{"formula": "non-crystalline HfO2 with 6.7 surface OH groups per square nanometer", "case": "reaction O-H* + Hf(OiPr)4 → O-Hf(OiPr)3* + iPrOH (Hf(OiPr)4 = tetraisopropoxohafnium) at a full inhibitor layer of bis(dimethylamino)dimethylsilane (bound by SiMe2(NMe2)2 + H* → SiC4H12N* + C2H7N; 1.7 per nm²), less one molecule per cell,, 1.19 nm² cell, gas at 10 Pa", "xc": "transition-state theory on r2SCAN+rVV10", "remark": "not checked against measurements; crowded by its periodic images; one patch of a glass that a learned potential made; with estimated vibrations", "Arrhenius activation energy E_a with the adsorbed state as initial state, T = 250 °C [eV]": 0.31, "log10 of the frequency factor for reaction of the adsorbed molecule in s⁻¹ at 250 °C": 13.1, "log10[k(250 °C)/s⁻¹] for the adsorbed precursor state reacting": 10.1}
{"formula": "non-crystalline SiO2 with 4.1 surface OH groups per square nanometer", "case": "reaction O-H* + HfCl4 → O-HfCl3* + HCl at a full inhibitor layer of phenol (bound by phenol + OH* → C6H5O* + H2O; 4.1 per nm²), less one molecule per cell,, 1.45 nm² cell, gas at 10 Pa", "xc": "transition-state theory on rev-vdW-DF2//r2SCAN+rVV10", "remark": "not checked against measurements; one patch of a glass that a learned potential made; the slab has a lower form; with estimated vibrations", "Arrhenius activation energy E_a with the adsorbed state as initial state, T = 250 °C [eV]": 1.28, "log10[k(250 °C)/s⁻¹] for the adsorbed precursor state reacting": -1.0, "log10(k_rev/s⁻¹) at 250 °C": 7.9, "log10 of the reactive sticking coefficient at 250 °C": -13.5}
{"formula": "bare W(110)", "case": "reaction Si(OH)(OtBu)3 → Si(OtBu)3* + OH* (Si(OH)(OtBu)3 = tris(tert-butoxy)(hydroxy)silane) at a full inhibitor layer of (dimethylamino)trimethylsilane (bound by SiMe3(NMe2) → SiC5H14N* + ½ H2; 2.0 per nm²), less one molecule per cell,, 1.48 nm² cell, gas at 10 Pa", "xc": "transition-state theory on r2SCAN+rVV10", "remark": "not checked against measurements; with estimated vibrations", "Arrhenius activation energy E_a with the adsorbed state as initial state, T = 250 °C [eV]": 1.13, "log10 of the frequency factor for reaction of the adsorbed molecule in s⁻¹ at 250 °C": 11.5, "log10[k(250 °C)/s⁻¹] for the adsorbed precursor state reacting": 0.5, "log10(k_rev/s⁻¹) at 250 °C": 1.4, "log10 of the forward rate per site in s⁻¹ at 250 °C, ignoring the reverse reaction": -2.4}
{"formula": "clean (100) surface of TiN", "case": "reaction [C3H7O]* + MoO2Cl2 → Cl* + [C3H7O]MoO2Cl at a full inhibitor layer of isopropanol (bound by iPrOH → C3H7O* + ½ H2; 5.0 per nm²), less one molecule per cell,, 1.78 nm² cell, gas at 10 Pa", "xc": "transition-state theory on r2SCAN+rVV10", "remark": "not checked against measurements; with estimated vibrations", "Arrhenius activation energy E_a with the adsorbed state as initial state, T = 400 °C [eV]": 0.70, "log10 of the frequency factor for reaction of the adsorbed molecule in s⁻¹ at 400 °C": 13.2, "log10[k(400 °C)/s⁻¹] for the adsorbed precursor state reacting": 8.0, "log10 of the reactive sticking coefficient at 400 °C": 0.0}
{"formula": "bare Cu(111) surface", "case": "reaction Ru(EtCp)2 → C14H17Ru* + H* (by C-H scission; Ru(EtCp)2 = bis(ethylcyclopentadienyl)ruthenium) at a full inhibitor layer of p-toluidine (bound by toluidine → C7H8N* + ½ H2; 4.0 per nm²), less one molecule per cell,, 1.48 nm² cell, gas at 10 Pa", "xc": "transition-state theory on r2SCAN+rVV10", "remark": "not checked against measurements; an unconfirmed saddle; the inhibitors move aside, over an unknown barrier; with estimated vibrations", "Arrhenius activation energy E_a with the adsorbed state as initial state, T = 250 °C [eV]": 1.04, "log10 of the frequency factor for reaction of the adsorbed molecule in s⁻¹ at 250 °C": 13.9, "log10[k(250 °C)/s⁻¹] for the adsorbed precursor state reacting": 3.9, "log10(k_rev/s⁻¹) at 250 °C": 5.4, "log10 of the reactive sticking coefficient at 250 °C": -7.5}
{"formula": "bare Ru(0001) surface", "case": "reaction HfCp(NMe2)3 → C11H22HfN3* + H* (by C-H scission; HfCp(NMe2)3 = (cyclopentadienyl)tris(dimethylamido)hafnium) at a full inhibitor layer of 1-octanethiol (bound by OctSH → C8H17S* + ½ H2; 5.7 per nm²), 1.57 nm² cell, gas at 10 Pa", "xc": "transition-state theory on optB88-vdW//r2SCAN+rVV10", "remark": "not checked against measurements; from a constrained structure, not a true saddle; the inhibitors move aside, over an unknown barrier; with estimated vibrations", "Arrhenius activation energy E_a with the adsorbed state as initial state, T = 250 °C [eV]": 8.00, "log10[k(250 °C)/s⁻¹] for the adsorbed precursor state reacting": -68.7, "log10 of the reactive sticking coefficient at 250 °C": -82.0}